DFT results

single Al adatom on α-cristobalite SiO2(101) with 4.9 F per nm², unreacted with the surface
functional: r2SCAN+rVV10
remark: this method missed its lab check
adsorption energy relative to the isolated gas-phase atom (positive = exothermic): 0.24 eV

bare (110) face of molybdenum, reaction MoO2Cl2 → MoO2Cl* + Cl* at a full inhibitor layer of butyl(dimethylamino)dimethylsilane (bound by SiMe2(nBu)(NMe2) → SiC8H20N* + ½ H2; 2.0 per nm²), less one molecule per cell,, 1.54 nm² cell, gas at 10 Pa
functional: transition-state theory on optB88-vdW//r2SCAN+rVV10
remark: not checked against measurements; an upper limit; with estimated vibrations
log10(r_net / s⁻¹) per site at 250 °C, competing reactions neglected: 4.2
log10(r_net / s⁻¹) per site at 400 °C, competing reactions neglected: 4.2
log10(r_net / s⁻¹) per site at 550 °C, competing reactions neglected: 4.1